First-principles data

Q: What does r²SCAN+rVV10 give for tetragonal Cu4SnO4 [#123]?
A: The calculated band gap Eg is 0.0 eV.

Q: What does r²SCAN+rVV10 give for Al2MoSe4 [P-1] (no spin)?
A: The D_calc is 4.78 g/cm3 and the E_coh per atom is 4.29 eV/atom.

Task: estimate the r²SCAN+rVV10 result for monoclinic YGa3O6 [#14].
Answer: net magnetization 0.0 Bohr magnetons per atom

Q: What does DFT (r2SCAN) give for hexagonal Ti2FeB6 [#191]?
A: The site magnetic moment (max.) is 2.16 Bohr magnetons, the saturation magnetisation μ_0M_s is 0.32 T, the magnitude of the spin polarisation of the Fermi-level density of states is 72 % and the energy of the lowest non-ferromagnetic order relative to the ferromagnetic state is 31 meV per magnetic atom.

Q: What does hybrid DFT (HSE06) give for tetragonal Li2BeO2 [#137]?
A: The calculated band gap Eg is 7.2 eV.

Q: What does DFT (PBEsol) give for the (10-11) surface plane of hexagonal NbMnSi [#189]?
A: The E_surf is 2.9 J m-2.

Q: What does DFT (r2SCAN) give for Co9Si [R-3m]?
A: The B0 is 208 GPa.

Task: estimate the hybrid DFT (HSE06) result for rhombohedral MgVO2 [#166].
Answer: calculated band gap Eg 3.2 eV